Simulation summary

- AuCu3-type YSn₃: r2SCAN+rVV10 net moment 0.00 μB/atom
- Cs₂SrTa₂O₇ (space group I4/mmm, no. 139): r2SCAN energy of formation -2.96 eV/atom
- W₁₁Cr₅ (space group Pm, no. 6): r2SCAN energy of formation 0.15 eV/atom
- Ag₂CdGeS₄ (space group Pc, no. 7): r2SCAN net moment 0.00 μB/atom
- ZrTi₂ (space group P6/mmm, no. 191), (21-31) surface: r2SCAN work function 3.40 eV
- Ba₃In₂O₅Cl₂ (space group I4/mmm, no. 139): a search for surface states (r2SCAN) computed reach of empty surface states into the gap 0.00 eV, computed reach of filled surface states into the gap 0.00 eV, computed part of the gap that surface states fill 0.00 eV
- Ca₂Cu₃Ge₅ (space group Ibam, no. 72): r2SCAN net moment 0.00 μB/atom
- Cu₃AsTe₄ (space group I-42m, no. 121): r2SCAN+rVV10 computed band gap 0.00 eV
- Cu₂SnSeS₂ (space group Cc, no. 9): r2SCAN+rVV10 energy of formation -0.40 eV/atom
- MgVO₃ (space group P-1, no. 2), (10-1) surface, on: anion: r2SCAN+U adsorption energy of H on an anion -0.36 eV
- metacinnabar (mercury(II) sulfide): r2SCAN energy of formation -0.21 eV/atom; vs observed: formation enthalpy -52.9 kJ/mol (metacinnabar, 298 K)
- AgAsO₃ (space group R-3, no. 148): r2SCAN electronic permittivity by r2SCAN 4.45